First-principles data

Ta6Ru5Rh in C2/m, (100) surface, 6.2 Å film; r2SCAN; calculated E_gap 0.00 eV
Ti4Mn4Co4Sn3Ge in P-43m; HSE06; E_form 0.08 eV atom⁻¹